Q: What does PBEsol give for monoclinic Zn<sub>2</sub>MgCd<sub>3</sub>Se<sub>5</sub>Te [Cm]?
A: The electron effective mass is 0.08 m_e.

Q: What does r²SCAN give for monoclinic Al<sub>3</sub>WMo<sub>2</sub>O<sub>12</sub> [C2/m]?
A: The lattice parameter a is 8.523 Å, the cell length b is 6.641 Å, the unit-cell parameter c is 6.939 Å, the density is 5.985 g/cc, the avg. NN distance r<sub>NN</sub> is 1.882 Å and the lattice angle β of the conventional cell is 113.6 deg.

Q: What does PBEsol+DMFT give for monoclinic Cd<sub>2</sub>FeSeTe<sub>2</sub> [C2/m] (constrained to the FeGe<sub>2</sub>SeTe<sub>2</sub> lattice) (remark: doubtful: the cell's symmetry or starting geometry may have kept it from a lower structure)?
A: The largest lasting magnetic moment of any d shell in the paramagnetic regime is 2.646 μ_B and the maximum short-time (τ = 0) d-shell moment is 2.794 μ_B.

Task: estimate the r²SCAN result for tetragonal MnGe<sub>2</sub> [P4/mmm] (opposite spins on successive (110) layers).
Answer: V/N 16.3 Å³/atom

Task: estimate the Stillinger-Weber (force field) result for orthorhombic HgZn<sub>3</sub>S<sub>3</sub>Se [Amm2].
Answer: K<sub>0</sub> 86 GPa

Q: What does MEAM (force field) give for tetragonal Ni<sub>4</sub>Co [I4/m]?
A: The V/N is 11.0 Å³/atom.

Q: What does PBEsol give for Lu3ScSb4 [Pm-3m]?
A: The reflectivity at 589 nm is 44.56 %, the optical constant n at 589 nm is 3.602, the optical constant n at 193 nm is 1.529 and the extinction coefficient κ (λ = 193 nm) is 2.122.

Q: What does PET-OMat-S (machine-learned potential) give for orthorhombic HfTi<sub>3</sub>C<sub>4</sub> [Cmmm] (-3% (001) biaxial strain)?
A: The energy relative to the unstrained structure is 32.20 meV per atom and the average in-plane stress (tensile positive) is -16.90 GPa.